At the r2SCAN+rVV10 level, the (110) surface of Ca2SnS4 [I-42d] shows a surface energy of 0.64 J m⁻².

At the r2SCAN+rVV10 level, NiGaSbS4 [P2/m] shows an atomic volume of 21.7 Å^3/atom.